Calculated properties

aluminum nitride, Mg–S defect pair (Mg_Al–S_N), charge +1, spin 1/2, about Cs symmetry, nucleus: Al with 4 N at 1.87 to 1.90 Å, 4.63 Å from the atom with the most spin, mean of 2 alike; PBEsol on HSE06 geometries (remark: the isotropic part lacks core polarization); isotropic component of the aluminum-27 hyperfine interaction -2.44 MHz; ²⁷Al anisotropic hyperfine constant b (A∥ = a + 2b) 1.04 MHz